{"compound": "Al1 N1 Zr3", "space_group": "Cmcm, No. 63", "system": "(110) surface, 12.8 Å thick layer", "method": "PET-OMat-S (machine-learned potential)", "surface energy [J/m²]": 1.81}
{"compound": "Lu1 O3 Y1", "space_group": "R-3, No. 148", "system": "(10-11) surface, 9.3 Å thick layer", "method": "r2SCAN+SOC", "surface energy [J/m²]": 1.86}
{"compound": "Ag7 Au2 Ga2", "space_group": "C2/m, No. 12", "system": "(010) surface, 8.0 Å thick layer", "method": "PBEsol", "surface energy [J/m²]": 1.22}
{"compound": "MnFe2Ga", "space_group": "Immm", "system": "(010) surface, 6.0 Å film", "method": "HSE06", "remark": "doubtful: it includes the strain energy of another functional's geometry", "surface energy [J/m²]": 1.31}